First-principles data

1. hexagonal GaN, Li–Fe complex (Li_Ga–Fe_Ga), charge +1, spin 3, about Cs symmetry, nucleus: N with 1 Fe at 1.84 Å, 2 Ga at 1.96 Å and 1 Li at 2.04 Å, 1.84 Å from the atom with the most spin: DD-PBE0 on HSE06 geometries (remark: may be spin-contaminated) isotropic part of the nitrogen-14 hyperfine tensor 2.05 MHz, ¹⁴N dipolar HFCC A_dip (A∥ = A_iso + 2A_dip) -2.96 MHz, ¹⁴N quadrupole coupling constant e²qQ/h 2.95 MHz, site spin magnetisation (Voronoi-cell integration) -0.121 electrons
2. c-BN, H–Si complex (H_i–Si_B), charge +1, spin 1/2, about C3v symmetry, nucleus: N with 4 B at 1.57 Å, 3.16 Å from the atom with the most spin, mean of 3 alike: DD-PBE0 on HSE06 geometries (remark: this charge is never the stable one) isotropic part of the nitrogen-14 hyperfine tensor 4.59 MHz, ¹⁴N dipolar HFCC A_dip (A∥ = A_iso + 2A_dip) 0.18 MHz, ¹⁴N quadrupole coupling constant e²qQ/h 0.24 MHz, site spin magnetisation (Voronoi-cell integration) 0.002 electrons
3. wurtzite AlN (P63mc), vacancy–Zn complex (v_Al–Zn_Al), charge 0, spin 1, about Cs symmetry, nucleus: N with 3 Al at 1.88 to 1.90 Å, 3.55 Å from the atom with the most spin, mean of 2 alike: PBEsol on HSE06 geometries (remark: the ground state is unsure; may be spin-contaminated) isotropic part of the nitrogen-14 hyperfine tensor 9.60 MHz, ¹⁴N dipolar HFCC A_dip (A∥ = A_iso + 2A_dip) 15.4 MHz, ¹⁴N quadrupole coupling constant e²qQ/h 4.78 MHz, site spin magnetisation (Voronoi-cell integration) 0.694 electrons
4. beta-Si3N4 (P63/m), Si on N's site next to Ti on Si's site, charge +2, spin 3/2, on the N site with 3 Si at a mean 1.74 Å, about Cs symmetry, nucleus: N with 3 Si at 1.74 to 1.76 Å and 1 Ti at 2.75 Å, 2.75 Å from the atom with the most spin, mean of 2 alike: r²SCAN on HSE06 geometries (remark: the ground state is unsure; in a test radical the isotropic part was over 25% off the all-electron value) isotropic part of the nitrogen-14 hyperfine tensor 5.94 MHz, ¹⁴N dipolar HFCC A_dip (A∥ = A_iso + 2A_dip) 0.67 MHz
5. sinoite (Si2N2O), O–N complex (O_N–N_O), charge +1, spin 1/2, about C1 symmetry, nucleus: N with 3 Si at 1.69 to 1.74 Å, 2.78 Å from the atom with the most spin: r²SCAN on HSE06 geometries (remark: in a test radical the isotropic part was over 25% off the all-electron value) isotropic part of the nitrogen-14 hyperfine tensor 1.89 MHz, ¹⁴N dipolar HFCC A_dip (A∥ = A_iso + 2A_dip) 2.35 MHz